Formula & Space group & Functional & net magnetic moment μ [μ_B/atom] \\
\hline
YOF & P4$_{2}$22 & DFT-r2SCAN & 0.00 \\
NbOBr$_{2}$ & C2 & r2SCAN+rVV10 & 0.00 \\